First-principles data

[DFT (r2SCAN)] HfNb3O8 (P-42m): density of states within about 0.4 eV of the Fermi energy = 0.634 states/eV per atom
[revTPSS] RuCo3Si8 (R-3m), at 4 GPa: density of states within about 0.4 eV of the Fermi energy = 0.329 states/eV per atom
[DFT (LDA)] monoclinic InB₃N₄ (C2/m), fixed GaB₃N₄ cell: density of states within about 0.4 eV of the Fermi energy = 0.092 states/eV per atom
[RPBE] CoAg (R-3m), no spin (remark: doubtful): density of states within about 0.4 eV of the Fermi energy = 2.077 states/eV per atom